Calculated properties

## triclinic FeLiO5S (P-1)
r2SCAN results
net magnetic moment: 0.00 μB per atom